First-principles data

Calculations on Hf2SnN MAX phase [P6_3/mmc] with r²SCAN yield a calculated density of 12.24 g/cm3, an energy above the convex hull of competing phases of 66 meV/atom, a cohesive energy (E_coh) of 6.32 eV atom⁻¹ and an electronic density of states at the Fermi level N(E_F) of 0.39 per eV per atom.
Calculations on ScIr4In4 [R-3m] with LDA yield a cell volume per atom of 18 Å3/atom.